Computed values

| Compound | Symmetry | Method | ε′(633 nm) | ε″(633 nm) |
|---|---|---|---|---|
| Al4La3Si6 | P-3m1, trigonal | r²SCAN | 7.8 | 14 |
| Ge3Ta2Zr3 | P63/mcm, hexagonal | r²SCAN | 3.8 | 24 |
| Al2Ho3Ni6 | Im-3m, cubic | r²SCAN | -13 | 35 |
| PtRh2Sc4Zn | R-3m, rhombohedral | r²SCAN | -4.7 | 8.7 |
| HfIrZr | Pnma, orthorhombic | r²SCAN | 5.6 | 20 |
| Ge2MgTh | I4/mmm, tetragonal | r²SCAN | 8.8 | 22 |
| Ca2Pt4InGe3 | P-4m2 | r²SCAN | -9.6 | 15 |
| ScZrSb | I4/mmm | r²SCAN | 0.09 | 15 |
| Hf2Ni2Sc | P4/mbm, tetragonal | r²SCAN | -6.7 | 18 |
| LaNiIr | P-6m2 | r²SCAN | -0.82 | 30 |
| Au2Ca3Pt7 | R-3m, rhombohedral | r²SCAN | -8.6 | 23 |
| B8Ru7Sr2 | P42/m, tetragonal | r²SCAN | 11 | 20 |
| NTi3Zn | Pm-3m, cubic | r²SCAN | 2.2 | 25 |
| Ca2GaNi4Si3 | P-4m2, tetragonal | r²SCAN | -5.2 | 11 |
| Co5Ti4V | P4/mmm, tetragonal | r²SCAN | 14 | 20 |
| Ni8P2Pd | P-1, triclinic | r²SCAN | -5.6 | 19 |